Simulation summary

When ordered In1.5Ga0.5O3 [R3] is calculated with r2SCAN+D4 (remark: doubtful: it includes the strain energy of another functional's geometry), the ΔE_mix vs. R-3c Ga2O3 and R-3c In2O3 is 22.48 meV per atom.